The (100) surface of Cd3Zn2S3Te2 (I-4m2) (4.2 Å film) was studied in LDA, where its E_vac − E_VBM equals 5.35 eV. Pb incorporated on the Ag sublattice (Pb_{Ag}) in rhombohedral AgAl₆ (#166) (substituted fraction x = 1/4) was studied in r2SCAN+SOC, where its near-Fermi-level density of states (DOS, window half-width ≈ 0.4 eV) equals 0.335 states/eV per atom.